Calculated properties

formula	space group	case	theory	remark	result
gas-phase dissociation MgCp(NHtBu) → Mg(NHtBu) + Cp	-	-	B2GP-PLYP-D3(BJ)//ωB97X-D3(BJ)	not checked against measurements	bond dissociation energy at 0 K 3.60 eV
bare cubic TaN(100), distorted	-	C atom (bonded to H and 2 C, and to Ta of the surface; C-C 1.45 to 1.46 Å, C-surface Ta 2.36 Å; one of 2 alike) of intact adsorbed CoCp2, coverage 0.65 per nm²	RPBE ΔSCF on r²SCAN+rVV10 geometries	not checked against measurements; the thin slab distorts; the surface is metastable, as it has a lower form; partly dissociated, with a bond stretched by over 18%; the slab is probably too thin, so it may be 0.4 eV off	core-level C 1s binding-energy shift (relative to C bonded to 4 H in gaseous CH4, after adding the adsorbate-free surface's work function) -3.60 eV
cleavage of the Si–Si bond in the Si cluster model SiF3-SiH2SiH3 by aqueous F⁻	-	with 3 extra explicit water molecules and 1 M etchant, via an associative route	ωB97M-V/SMD//B3LYP-D4	this method missed its lab check	Gibbs energy of the product complex relative to the separated reactants (25 °C) -131.5 kJ/mol
zinc-blende ZnSe	-	zinc divacancy (v_Zn–v_Zn), lowest formation energy configuration for each q	DFT-r2SCAN	the pair may not be bound; not checked against measurements	relaxation volume (charge -4, Fermi level at the valence band top) -17.6 Å³; relaxation volume (charge -4, Fermi level at the conduction band bottom) -59.7 Å³; slope of the formation energy with tensile biaxial strain in the (001) plane (charge -4, Fermi level at the valence band top, minimum over orientations) 55 meV/%; slope of the formation energy with tensile biaxial strain in the (001) plane (charge -4, Fermi level at the valence band top, maximum over orientations) 68 meV/%; slope of the formation energy with tensile strain under uniaxial stress along [110] (charge -4, Fermi level at the valence band top, minimum over orientations) 28 meV/%; slope of the formation energy with tensile strain under uniaxial stress along [110] (charge -4, Fermi level at the valence band top, maximum over orientations) 39 meV/%
the reaction AlH3Cl* → AlH3* + Cl* on Al-terminated NiAl(100)	-	-	optB88-vdW//rev-vdW-DF2	the same calculation in rev-vdW-DF2 missed its lab check	activation barrier from the adsorbed reactant 0.29 eV
gaseous MoF5(hmds)	-	name: (bis(trimethylsilyl)amido)pentafluoromolybdenum	ωB97M-V//ωB97X-D3(BJ)	-	Mo 4d share of the extra electron's orbital in the relaxed anion 67 %; F 2p share of the extra electron's orbital in the relaxed anion 23 %; share of the extra electron's orbital in the relaxed anion that lies outside the free atoms' occupied shells 6 %; root-mean-square radius of the extra electron's orbital in the relaxed anion 1.4 Å
Mo	Im-3m	Ti randomly substituted for Mo, defect-to-lattice-site ratio 12.0:100	LDA on PBEsol geometries	-	density of states at the Fermi level 0.54 states/(eV atom)
wurtzite AlN	P6_3mc	complex formed by a missing N atom and Y at the Al position (v_N–Y_Al), defect charge -1, total spin 1, approximate point group Cs	DFT-HSE06	the ground state is unsure	net spin on all the Al atoms 1.03 electrons; net spin on all the N atoms 0.48 electrons; net spin on all the Y atoms 0.49 electrons
ZnTe	F-43m	[100] tensile deformation with full transverse and shear relaxation	DFT-r2SCAN	past the first instability in r2SCAN	lowest phonon frequency (over a small supercell's wavevectors without the translations, negative if imaginary, at 30% tensile strain) -1.42 THz; lowest phonon frequency (over a small supercell's wavevectors without the translations, negative if imaginary, at 32.5% tensile strain) -2.22 THz; lowest phonon frequency (over a small supercell's wavevectors without the translations, negative if imaginary, at 37.5% tensile strain) -3.31 THz
aqueous [Sc(C6H4O2)(OH)(H2O)3] complex	-	octahedral, singlet, ligand bound by 2 phenolic O; ligand, in any protonation state: catecholate	ωB97M-V/SMD//B3LYP-D4 with 12 explicit outer waters	-	total intrinsic atomic orbital charge on the outer waters 0.02 e
O_i near the a-HfO2/a-In2O3 interface	-	2.9 Å past interface 2 into the amorphous In2O3, for q = +1 bound to 1 Hf + 2 In, for q = -2 bound to 4 In	DFT-r2SCAN	one site in one model; the glass itself may hold the carrier; the defect moves or rebonds away from this site; a charge may be bound only by the small cell; the same calculation in HSE06 missed its lab check	transition level above valence band of amorphous In2O3 (+1/0) 0.45 eV
adsorbed TaCl5 on Si-terminated TaSi2(10-12) carrying 17.7 pre-adsorbed Ta per nm²	-	1.53 nm² surface supercell	rev-vdW-DF2	the surface itself rearranges; an adsorbed state may be short-lived; it may split as it lands; the layer has a lower arrangement that the search missed	shortest bond from adsorbate Ta to surface Ta 2.75 Å; shortest bond from adsorbate Cl to surface Ta 2.41 Å; longest Ta-Cl bond length within the adsorbate 2.62 Å
otherwise uncovered (2×1) Si(001) with SB steps in the rebonded configuration	-	reaction Cl* + H* → HCl(g) (recombinative desorption) at the two atoms of the upper terrace's last dimer (Ge-Cl and Ge-H), surface cell area 4.73 nm²	transition-state theory on HSE06-D3(BJ)//r²SCAN+rVV10	r2SCAN+rVV10 missed its lab check on barriers; a structure isn't fully relaxed; the products lie above the transition state; the saddle may be that of another motion; the steps were kept buckled, though a level form with spins is lower in some methods	log10 of the rate constant of crossing the barrier in s⁻¹ (400 °C) 1.0; log10 of the rate constant of crossing the barrier in s⁻¹ (600 °C) 4.1; log10 of the rate constant of crossing the barrier in s⁻¹ (800 °C) 6.1; log10 of the rate constant of crossing the barrier in s⁻¹ (1000 °C) 7.4
(0001)-oriented wurtzite Al0.67Sc0.33N between short-circuited titanium-terminated TiN(111) electrodes	-	8 cation planes thick, ordered alloy with zigzag chains of the rarer cation, rock-salt TiN strained to fit the film, single domain, with Y in place of all the outermost cations at its top interface, polarized toward the top interface, planes counted from the interface that the polarization points away from	r²SCAN+rVV10	not checked against measurements; the electrode is strained by up to 5.6%; an interface reacted	mean cation Bader charge in cation plane 1 2.14 e; mean cation Bader charge in cation plane 2 2.23 e; mean cation Bader charge in cation plane 3 2.23 e; mean cation Bader charge in cation plane 4 2.23 e; mean cation Bader charge in cation plane 5 2.23 e; mean cation Bader charge in cation plane 6 2.22 e
wurtzite GaN	-	Os at the Ga position (Os_Ga), charge +3, spin 1, about C3v symmetry, nucleus: N with 1 Os at 1.88 Å and 3 Ga at 2.08 Å, 1.88 Å from the atom with the most spin	r²SCAN on HSE06 geometries	in a test radical the isotropic part was over 25% off the all-electron value	isotropic ¹⁴N hyperfine coupling a 4.66 MHz; axial ¹⁴N hyperfine coupling b (A∥ = a + 2b) -2.36 MHz
near-interface O_3≡Si• defect in the nitrided SiO2/Si-strained Si0.75Ge0.25(110) stack	-	6.1 Å into the amorphous SiO2 from interface 1, total charge 0, reaction: Si• + HF → Si-F + H	DFT-r2SCAN	one path at one site in one model; the released atom ends up bonded, not free; the reactants have a lower arrangement; not checked against measurements	forward barrier 0.84 eV; reaction energy (final less initial state) -1.76 eV
a-SiO2 (4.1 OH/nm²)	-	band of the O-H stretch of weakly hydrogen-bonded OH bonded to Si (2 modes per cell) at the reacting site before the step O-H* + O-MoOCl3* → (O)2MoOCl2* + HCl (earlier: MoOCl4 binds at O-H and loses Cl as HCl), 1.5 nm² supercell	rev-vdW-DF2	one small patch, and a learned potential made the glass	mean length of the stretching bonds 0.977 Å
zinc-blende AlAs	F-43m	complex formed by Si at the Al position and Be at the Al position (Si_Al–Be_Al), charge 0, Cs symmetry, local vibrational mode: the highest of 3	DFT-r2SCAN	-	harmonic wavenumber 473 cm-1; harmonic wavenumber (64-site cell, one k-point) 486 cm-1
Rh(CH2CHCH2)(CO)2 adsorbed on Rh(211) precovered with 7.5 CO per nm²	-	1.07 nm² cell	rev-vdW-DF2	this method missed its lab check on clean surfaces; the layer rearranges into a higher form than its reference, and a lower one may exist; it binds differently on the clean surface	change in adsorption energy from the clean surface (positive if weaker) 1.62 eV
Hf0.5Zr0.5O2 (Pca2₁) doped with Ti at 12.5% of the cation sublattice	-	(001) epitaxial film, biaxial strain of 0%, alloy modelled by one Hf14Zr14Ti4O64 SQS, spatially uniform switching via a tetragonal structure	DFT (LDA)	the same calculation in r2SCAN+rVV10 missed its lab check; the tetragonal structure is distorted; real films switch at far lower fields	intrinsic coercive field from the path's steepest slope (forward) 11.6 MV/cm; intrinsic coercive field from the path's steepest slope (backward) 14.1 MV/cm
elementary step AlI3* → AlI2* + I* on the Al termination of Al3Ti(110) at 10.0 nm⁻² Cl precoverage	-	1.4 nm² surface supercell	harmonic transition-state theory on rev-vdW-DF2	this method missed its lab check on clean surfaces' barriers; the layer has a lower arrangement that the search missed; the surface itself rearranges; may include a further rebuilding of the surface; may be too fast, as any rise to the separated fragments isn't counted	log10 of the reaction probability per collision from the gas (300 °C, if the layer doesn't block it) -9.5
amorphous In-Ga-Zn oxide (In:Ga:Zn = 1:4:1)	-	O atom (bonded to 2 In and 1 Ga; 3.68 Å from the defect) at an O vacancy (charge 0; the missing O was bonded to 3 Ga; nearest metals Ga at 1.4 Å, Ga at 1.7 Å, Ga at 2.0 Å, Ga at 3.3 Å and Ga at 3.7 Å)	DFT-r2SCAN	not checked against measurements; a learned potential made the glass; includes a lasting rearrangement of the glass; with the core hole its sign may differ	initial-state O 1s binding-energy shift (relative to its element's mean in the defect-free film) -0.72 eV; initial-state O 1s binding-energy shift (relative to the same atom without the defect) -0.55 eV
monoclinic ZrO2	-	Co at the Zr position (Co_Zr), 0 charge state, S = 5/2, symmetry close to C1	DFT-HSE06	-	net spin on all the Co atoms 3.20 electrons; net spin on all the O atoms 1.80 electrons; net spin on all the Zr atoms 0.00 electrons
HfO2	Pca2_1	complex formed by a missing O atom and C at the O position (v_O–C_O), charge +1, spin 1/2, on the O site with 4 Hf at a mean 2.18 Å and the O site with 4 Hf at a mean 2.18 Å, about C1 symmetry, nucleus: Hf with 6 O at 2.06 to 2.34 Å and 1 C at 2.44 Å, 2.44 Å from the atom with the most spin	r²SCAN on HSE06 geometries	this charge is never the stable one; the electron may be partly the host's own; the isotropic part lacks core polarization	isotropic ¹⁷⁷Hf hyperfine coupling a 31.3 MHz; axial ¹⁷⁷Hf hyperfine coupling b (A∥ = a + 2b) 7.22 MHz
the aqueous equilibrium [Zn(H2O)6]²⁺ + C5H10NO2S⁻ ⇌ [Zn(C5H10NO2S)(H2O)3]⁺ + 3 H2O	-	ligand, in any protonation state: L-methioninate	r²SCAN-D4/SMD//B3LYP-D4 with no outer waters	the same calculation in ωB97M-V/SMD missed its lab check; the method's mean absolute error on like measurements is 10.1 log units	log10 of the binding constant at 25 °C 14.4
alpha-Al2O3	R-3c	Os on Al's site, charge +3, spin 1, about C1 symmetry, nucleus: Al with 6 O at 1.79 to 2.10 Å, 2.92 Å from the atom with the most spin	DD-PBE0 on HSE06 geometries	the isotropic part lacks core polarization	isotropic ²⁷Al hyperfine coupling a 7.63 MHz; axial ²⁷Al hyperfine coupling b (A∥ = a + 2b) 1.18 MHz
Mn_Al at the Σ11 (113)[1-10] STGB in L1₂ Al3Sc	-	solute coverage of 1.81 nm⁻²	LDA + Landauer transport	the same calculation in r2SCAN missed its lab check on pure metals' clean boundaries; the functionals differ widely on the added resistance; what a magnetic solute adds depends strongly on the functional; may not be converged	specific resistance added to the clean boundary's 0.090 fΩ m²; specific resistance 1.80 fΩ m²; mean electron reflection probability 50.8 %; Landauer conductance per area 0.2824 ×10¹⁵ S/m²
aqueous-phase oxidation by H2O2 of the Si-H bond in silicon modeled as a SiH(SiH3)(OH)-H cluster	-	explicit solvation by 3 extra waters, 1 molar etchant, oxidation in more than one elementary step	DLPNO-CCSD(T)/CBS//B3LYP-D4 plus ωB97M-V/SMD solvation	this method missed its lab check	Gibbs energy of the reactant complex relative to the separated reactants (25 °C) 28.0 kJ/mol; Gibbs energy of the intermediate relative to the separated reactants (adduct, 25 °C) 84.4 kJ/mol; Gibbs energy of the second transition state relative to the separated reactants (H-O forms, Si-H breaks, O-O breaks and H transfer, 25 °C) 123.9 kJ/mol; Gibbs energy of the product complex relative to the separated reactants (25 °C) -432.3 kJ/mol
rutile GeO2	-	Zn at the Ge position (Zn_Ge), charge +1, spin 3/2, about C2h symmetry, nucleus: O with 2 Ge at 1.84 to 1.89 Å and 1 Zn at 1.95 Å, 2.53 Å from the atom with the most spin, mean of 2 alike	DD-PBE0 on HSE06 geometries	-	isotropic ¹⁷O hyperfine coupling a -10.9 MHz; axial ¹⁷O hyperfine coupling b (A∥ = a + 2b) -11.1 MHz; quadrupole coupling eQVzz/h of ¹⁷O 9.28 MHz; net spin on the atom (in its Voronoi cell) 0.200 electrons
V_O in a-In-Mg-Zn-O (In:Mg:Zn = 3:1:2)	-	-	HSE06 (relaxed in HSE06)	a learned potential made the glass; probably too shallow; leaves out levels buried in the valence band; some of its traps are shallow in r2SCAN, and may ionise in a larger cell	standard deviation over sites of the filled Kohn-Sham defect level (charge 0) 0.29 eV
Zn on the Ni site at the (011) twin boundary in MnP-type NiSi	-	solute coverage of 1.51 nm⁻²	DFT-r2SCAN	-	shortest Zn-Si distance 2.45 Å; shortest Zn-Ni distance 2.55 Å; Bader charge of the Zn solute 0.22 e; expansion normal to the boundary, relative to the clean one 0.09 Å
aqueous [Ru(C3H2O4)3]³⁻	-	octahedral, doublet, ligand bound by 6 carboxyl O; ligand, in any protonation state: malonate	B3LYP-D4/C-PCM with no outer waters	-	zero-point energy 432.8 kJ/mol; coordination number of Ru 6